DFT results

When the dissociation of adsorbed CH<sub>3</sub>CH<sub>2</sub>C into adsorbed CH<sub>3</sub>CHC and H on Ru(10-15) is calculated with rev-vdW-DF2, the d(C–H) at the transition state for the bond being cleaved is 1.58 Å, the rigid-slab imaginary frequency at the first-order saddle point, given as a positive number is 851 1/cm, the net adsorbate charge at the transition state from Bader analysis is -0.53 e and the E<sub>ZPE</sub>(TS) − E<sub>ZPE</sub>(IS) is -0.11 eV.

When CH<sub>3</sub>CHO* + O* -> CH<sub>2</sub>CHO* + OH* on Mo (110) is calculated with rev-vdW-DF2, the d(C–H) at the transition state for the bond being cleaved is 1.49 Å, the d<sub>TS</sub>(H-O), forming bond is 1.19 Å, the rigid-slab imaginary frequency at the first-order saddle point, given as a positive number is 1245 1/cm, the net adsorbate charge at the transition state from Bader analysis is -1.82 e and the E<sub>ZPE</sub>(TS) − E<sub>ZPE</sub>(IS) is -0.14 eV.

When the reaction C6H6* → cyclo[CCHCHCHCHCH]* + H* on Si-terminated tetragonal MoSi2(112) is calculated with rev-vdW-DF2, the d(C–H) at the transition state for the bond being cleaved is 1.39 Å, the rigid-slab imaginary frequency at the first-order saddle point, given as a positive number is 922 1/cm, the net adsorbate charge at the transition state from Bader analysis is -0.52 e and the E<sub>ZPE</sub>(TS) − E<sub>ZPE</sub>(IS) is -0.17 eV.

When the dissociation of adsorbed CHCH(O)CHC into adsorbed CCHCH(C)O and H on Ir(111) is calculated with rev-vdW-DF2, the d(C–H) at the transition state for the bond being cleaved is 1.44 Å, the rigid-slab imaginary frequency at the first-order saddle point, given as a positive number is 726 1/cm, the net adsorbate charge at the transition state from Bader analysis is -0.95 e and the E<sub>ZPE</sub>(TS) − E<sub>ZPE</sub>(IS) is -0.14 eV.

We ran rev-vdW-DF2 on the dissociation of adsorbed CH<sub>3</sub> into adsorbed CH<sub>2</sub> and H on Rh(211) and found that its d(C–H) at the transition state for the bond being cleaved is 1.68 Å, its rigid-slab imaginary frequency at the first-order saddle point, given as a positive number is 766 1/cm, its net adsorbate charge at the transition state from Bader analysis is -0.18 e and its E<sub>ZPE</sub>(TS) − E<sub>ZPE</sub>(IS) is -0.11 eV.

We ran rev-vdW-DF2 on formation of cyclo[CCHCH<sub>2</sub>CHCHCHCHCH]* and H* from cyclo[CH<sub>2</sub>CHCHCHCHCHCHCH]* on the Cu(111) facet and found that its d(C–H) at the transition state for the bond being cleaved is 1.95 Å, its rigid-slab imaginary frequency at the first-order saddle point, given as a positive number is 880 1/cm, its net adsorbate charge at the transition state from Bader analysis is -0.64 e and its E<sub>ZPE</sub>(TS) − E<sub>ZPE</sub>(IS) is -0.22 eV.

When CH<sub>3</sub>CH<sub>2</sub>CH<sub>3</sub>_ads → CH<sub>3</sub>CH<sub>2</sub>CH<sub>2</sub>_ads + H_ads on aluminum-terminated Al<sub>3</sub>Ta(110) is calculated with rev-vdW-DF2, the d(C–H) at the transition state for the bond being cleaved is 1.67 Å, the rigid-slab imaginary frequency at the first-order saddle point, given as a positive number is 1187 1/cm, the net adsorbate charge at the transition state from Bader analysis is -0.98 e and the E<sub>ZPE</sub>(TS) − E<sub>ZPE</sub>(IS) is -0.18 eV.

We ran rev-vdW-DF2 on CHNH<sub>2</sub>* dissociation to CNH<sub>2</sub>* + H* on the IrAl(110) surface exposing both Al and Ir and found that its d(C–H) at the transition state for the bond being cleaved is 1.30 Å, its rigid-slab imaginary frequency at the first-order saddle point, given as a positive number is 274 1/cm, its net adsorbate charge at the transition state from Bader analysis is -0.14 e and its E<sub>ZPE</sub>(TS) − E<sub>ZPE</sub>(IS) is -0.14 eV.

We ran rev-vdW-DF2 on the reaction MeCpH* → (MeCp)* + H* on Sc/Si-terminated ScSi(010) (axes c < a < b) (MeCpH: 1-methylcyclopentadiene) and found that its d(C–H) at the transition state for the bond being cleaved is 1.39 Å, its rigid-slab imaginary frequency at the first-order saddle point, given as a positive number is 782 1/cm, its net adsorbate charge at the transition state from Bader analysis is -0.89 e and its E<sub>ZPE</sub>(TS) − E<sub>ZPE</sub>(IS) is -0.09 eV.

When formation of cyclo[C(CHCH)CHCHCHCH]* and H* from cyclo[C(CHCH<sub>2</sub>)CHCHCHCH]* on the Co(0001) facet is calculated with rev-vdW-DF2, the d(C–H) at the transition state for the bond being cleaved is 1.67 Å, the rigid-slab imaginary frequency at the first-order saddle point, given as a positive number is 798 1/cm, the net adsorbate charge at the transition state from Bader analysis is -0.92 e and the E<sub>ZPE</sub>(TS) − E<sub>ZPE</sub>(IS) is -0.15 eV.

We ran rev-vdW-DF2 on the reaction Cu(dmap)2* → Cu(CH3N(CH3)CH2CH(CH2)O)(dmap)* + H* on Al-terminated θ-CuAl2(001) (dmap: 1-dimethylamino-2-propoxide) and found that its d(C–H) at the transition state for the bond being cleaved is 1.64 Å, its rigid-slab imaginary frequency at the first-order saddle point, given as a positive number is 1224 1/cm, its net adsorbate charge at the transition state from Bader analysis is -3.11 e and its E<sub>ZPE</sub>(TS) − E<sub>ZPE</sub>(IS) is -0.23 eV.

When CCH<sub>2</sub>CH<sub>2</sub>CH(O)CHC* + O* -> CCHCH<sub>2</sub>CH(O)CHC* + OH* on W (110) is calculated with rev-vdW-DF2, the d(C–H) at the transition state for the bond being cleaved is 1.58 Å, the d<sub>TS</sub>(H-O), forming bond is 1.22 Å, the rigid-slab imaginary frequency at the first-order saddle point, given as a positive number is 1321 1/cm, the net adsorbate charge at the transition state from Bader analysis is -3.48 e and the E<sub>ZPE</sub>(TS) − E<sub>ZPE</sub>(IS) is -0.13 eV.